Formula & Space group & Theory & Result \\
\hline
jarandolite CaB$_3$O$_7$H$_3$ & - & HSE06 hybrid DFT & calculated min. direct gap 7.73 eV; calculated E$_g$^SOC 7.73 eV \\
PdCs$_2$Se$_8$ & I4$_1$/acd & HSE06 hybrid DFT & calculated min. direct gap 2.05 eV; calculated E$_g$^SOC 2.05 eV \\
trigonal AgCuF$_6$Mg & No. 163 & HSE06 hybrid DFT & calculated min. direct gap 1.20 eV \\
Sr2RhIrO8 & P-1 & HSE06 hybrid DFT & calculated min. direct gap 1.16 eV \\
Cr$_2$FeNaO$_8$ & C2/m & HSE06 hybrid DFT & calculated min. direct gap 3.10 eV \\
C12H24N6O6S4 & P-1 & r2SCAN+rVV10 & calculated min. direct gap 3.68 eV \\
CuLuSeS & P3m1 & HSE06 hybrid DFT & calculated min. direct gap 2.77 eV; calculated E$_g$^SOC 2.22 eV \\
ZrTeSe & P6$_3$mc & HSE06 hybrid DFT & calculated min. direct gap 0.96 eV; calculated E$_g$^SOC 0.00 eV \\